Computed values

Hf2CTe (R-3m) by r2SCAN -> formation energy -0.90 eV per atom
MgCuZn (I4mm) by r2SCAN -> formation energy -0.09 eV per atom
Ga4BAs5 (I-4m2) by HSE06 -> formation energy -0.27 eV per atom
Y2AgC (R-3m) by AM05 -> formation energy -0.24 eV per atom
CaMg3C6 (Pm) by PBEsol+D3(BJ) (remark: doubtful: it includes the strain energy of another functional's geometry) -> formation energy 0.14 eV per atom
SnCdS2 (C2) by TM (remark: doubtful: it relaxed to a cell whose proportions differ from the given one's by over 8%) -> formation energy -0.53 eV per atom
YScSeS (Pm) by LDA (remark: doubtful: it includes the strain energy of another functional's geometry) -> formation energy -1.99 eV per atom
Ba2SrRuS6 (R-3) by SCAN+rVV10 (remark: not the ground state; doubtful: it includes the strain energy of another functional's geometry) -> formation energy -1.39 eV per atom
Au2CrInO4 (C2/m) by PBEsol (remark: not the ground state) -> formation energy -1.09 eV per atom
Mg2AgGaS4 (I-42m) by PET-MAD-S 1.6 (machine-learned potential) -> formation energy -1.17 eV per atom
TaPt2 (I4/mmm) by GAM -> formation energy -0.57 eV per atom
CdHgO2 (I-42d) by HSE06 -> formation energy -0.56 eV per atom
monoclinic V6C5 (C2/m) by r2SCAN -> formation energy -0.71 eV per atom
Pt2AgCu5 (I4/mmm) by r2SCAN -> formation energy -0.08 eV per atom
L21 NbRu2Al by RPA@r2SCAN (remark: doubtful: it includes the strain energy of another functional's geometry) -> formation energy -0.69 eV per atom
AlGa3GeAs2Se (Cm) by r2SCAN -> formation energy -0.44 eV per atom
CdMg6S7 (R3m) by LDA (remark: doubtful: it includes the strain energy of another functional's geometry) -> formation energy -1.39 eV per atom
TiMoRu6 (P4/mmm) by BLYP (remark: doubtful: it includes the strain energy of another functional's geometry) -> formation energy -0.05 eV per atom
Ga2Al2N3Sb (Cmm2) by PBEsol+D3(BJ) (remark: doubtful: it includes the strain energy of another functional's geometry) -> formation energy -0.29 eV per atom
KRbMg2Ag2Te4 (C222) by PBEsol+D3(BJ) -> formation energy -0.72 eV per atom
MgHg2Zn2Se5 (Imm2) by LDA -> formation energy -0.57 eV per atom
Au3NbTe4 (P-43m) by PET-MAD-S 1.6+D3(BJ) (machine-learned potential) -> formation energy -0.26 eV per atom
Hf3ZrN4 (Pmmm) by MACE-MPA-0 (machine-learned potential) -> formation energy -1.80 eV per atom
La2FeAlO6 (I4/m) by HSE06 (remark: not the ground state) -> formation energy -3.07 eV per atom